| compound | space group | case | theory | result |
|---|---|---|---|---|
| CdZnTe2 | R3m | -1% uniaxial strain along [11-20] | bond-order (force field) | energy relative to the unstrained structure 0.291 meV atom⁻¹; applied uniaxial stress (σ > 0 for tension) -0.378 GPa |
| ZrTa$_3$Si$_4$ | No. 25 | - | RPBE | calculated electronic band gap 0.00 eV |
| Nb$_2$WCrN$_4$ | No. 38 | - | DFT (PBE) | DOS near E$_F$ (about ±0.2 eV) 0.362 states/eV per atom; spin polarization ratio near the Fermi energy 64.12 %; maximum local spin moment 1.590 μB |
| Sr$_5$Si$_3$ | No. 140 | +1.5% equibiaxial strain in (001), other strain components zero | DFT (PBEsol) | avg. NN distance r$_{NN}$ 3.084 Å; shortest Si–neighbor distance in the first coordination shell 2.459 Å; longest Si bond length in the first coordination shell 3.426 Å |